Simulation summary

r2SCAN run on tin lead selenide Sn₃PbSe₄ (space group Pm3̄m) finished: shear modulus (Hill average) = 30.30 GPa, Young's modulus (Hill average) = 76.54 GPa, elastic constant C11 = 133.2 GPa, elastic constant C12 = 14.10 GPa, elastic constant C44 = 18.58 GPa, Poisson's ratio (Hill average) = 0.263
PET-OMat-S (machine-learned potential) run on Ni₂GeSi (space group Pmc2₁) finished: shear modulus (Hill average) = 56.07 GPa, Young's modulus (Hill average) = 149.3 GPa